Computed values

According to r2SCAN+rVV10, a neutral Cd vacancy in Mg2CdZn2Se5 in Imm2 (Cd-rich) has a ΔE_f of 3.86 eV. At the r²SCAN level, Ti11HfLa24O60 in Pm, monoclinic shows an enthalpy of formation of -3.69 eV atom⁻¹. According to r²SCAN, SnFe8Hf3 in R3m, rhombohedral has an enthalpy of formation of -0.20 eV atom⁻¹. At the r²SCAN level, Ag2Mg5Ba in Immm, orthorhombic shows a bulk modulus of 37 GPa. Experiment gives SiSe2 (Ibam) a density of 3.65 g/cm³. Experiment gives SiSe2 (phase not stated) a cohesive energy of 3.61 eV per atom (heats of formation). According to r2SCAN+rVV10, SiSe2 in Fdd2, orthorhombic has a density of 3.74 g/cc, an energy relative to competing phases of 16 meV/atom and a cohesion energy of 3.90 eV atom⁻¹. At the r²SCAN level, GaCdF5(010) surface in C2/c, monoclinic shows a surface energy σ of 0.55 J/m^2. At the r²SCAN level, Cu16YLa7O32(40-1) surface in C2, monoclinic (remark: may be polar) shows a surface energy σ of 1.31 J/m^2. According to r²SCAN, CoHf3 in Cmcm, orthorhombic has a largest site-resolved magnetic moment of 0.87 μB, a μ_0M of 0.00 T, a Fermi-level spin polarization magnitude of 0.00 % and an energy gain of the FM state over the most stable alternative spin configuration of -19 meV per magnetic atom. According to DFT-LDA, Ni6NdGe4(30-31) surface in P-6m2, hexagonal (spin-restricted) has a surface energy σ of 1.75 J/m^2. According to r²SCAN, the (011) surface of Ho3SbO7 in Cmcm has a surface energy σ of 1.11 J/m^2. At the r2SCAN+rVV10 level, CdSrK2Sb2 in Pmc21, orthorhombic shows a theoretical energy band gap of 0.70 eV. At the DD-r2SCANH with spin-orbit coupling level, La(HCO2)3 in R3m, rhombohedral shows a theoretical energy band gap of 8.05 eV. At the r²SCAN level, cubic perovskite PaRbO3(100) surface shows an ionization potential of 4.27 eV. According to r²SCAN, RuNb4 in C2/m, monoclinic has a lowest energy change on exchanging the positions of two dissimilar atoms of -0.33 eV. At the r2SCAN+rVV10 level, CuCsS4 in P212121, orthorhombic shows an enthalpy of formation of -0.55 eV atom⁻¹. At the r²SCAN level, Ba(SCN)2 in C2/c shows a density of 2.75 g/cc, an energy relative to competing phases of 135 meV/atom and a cohesion energy of 5.27 eV atom⁻¹.